First-principles data

Within r2SCAN+D4, In3GaSe3S in Cm (remark: doubtful: it includes the strain energy of another functional's geometry) is found to have a ΔEf of -0.67 eV atom⁻¹.
Ta3Cr2NbC6 in #25 was studied in DFT-PBEsol, where its ΔEf equals -0.36 eV atom⁻¹.
ReCoB in #62 was studied in SevenNet-l3i5 (machine-learned potential), where its ΔEf equals -0.30 eV atom⁻¹.
InAlSe2Te in #8 was studied in PET-OMat-S (machine-learned potential) (remark: doubtful: it includes the strain energy of another functional's geometry), where its ΔEf equals -0.48 eV atom⁻¹.
Zr3Si3N8 in #5 was studied in PET-OMat-S+D3(BJ) (machine-learned potential), where its ΔEf equals -1.30 eV atom⁻¹.
Within DFT (LDA), MgNi2Ga in #225 (remark: doubtful: it includes the strain energy of another functional's geometry) is found to have a ΔEf of -0.35 eV atom⁻¹.
Within DFT-r2SCAN, TiSiGe in #22 (remark: doubtful: it includes the strain energy of another functional's geometry) is found to have a ΔEf of -0.42 eV atom⁻¹.
Ti2GaSi in #26 was studied in SevenNet-l3i5 (machine-learned potential), where its ΔEf equals -0.60 eV atom⁻¹.